Q: What does r²SCAN give for orthorhombic RuSi2 [Cmce, orthorhombic]?
A: The crystal density is 6.25 g/cm3, the energy relative to competing phases is -47 meV per atom and the atomisation energy per atom is 5.78 eV atom⁻¹.

Task: estimate the r²SCAN result for trigonal Ni3InSn4Sb [P3m1, trigonal].
Answer: crystal density 8.14 g/cm3, energy relative to competing phases 53 meV per atom, atomisation energy per atom 3.66 eV atom⁻¹ and N(E_F) 0.36 per eV per atom

Q: What does r2SCAN+rVV10 give for NaInO2 [R-3m]?
A: The crystal density is 5.77 g/cm3, the energy relative to competing phases is -181 meV per atom and the atomisation energy per atom is 4.30 eV atom⁻¹.

Task: estimate the HSE result for tetragonal Ag8PbMg16CdGa6S32 [P-42m, tetragonal].
Answer: volume per atom 22.7 Å^3/atom

Task: estimate the r²SCAN result for a (01-12) slab of rhombohedral PdGe64 [R-3m, rhombohedral].
Answer: surface energy γ 1.10 J/m²

Q: What does r2SCAN+rVV10 give for monoclinic PbTiO4 [C2/c, monoclinic]?
A: The net spin moment is 0.00 μ_B/atom.

Task: estimate the HSE result for CdZnSn2O6 [R-3].
Answer: calculated smallest valence-to-conduction band separation at the same k-point 3.11 eV and calculated energy gap including spin-orbit interaction 3.05 eV

Task: estimate the r²SCAN result for monoclinic Na2ZnTiO4 [Pc, monoclinic].
Answer: incompressibility 74 GPa